crystal  symmetry  system  theory  remark  Co-Al bond length (most elongated bond) under a biaxial strain of 22% [Å]  Co-Al bond length (most elongated bond) under a biaxial strain of 24% [Å]
cobalt monoaluminide (CoAl)  Pm-3m  in biaxial tension in (111), equal strains in the plane, free along its normal  r2SCAN  run without spin, though a magnetic state lies lower at the highest stress  2.915  2.959